{"compound": "GdRu4Sn6", "space_group": "I-42m, tetragonal", "method": "r²SCAN", "remark": "doubtful: it includes the strain energy of another functional's geometry", "formation energy [eV per atom]": -0.32}
{"compound": "ZrSe2", "space_group": "R-3m", "system": "sheet, 1 layer", "method": "PET-OMat-S (machine-learned potential)", "remark": "doubtful: it includes the strain energy of another functional's geometry", "formation energy [eV per atom]": -1.35}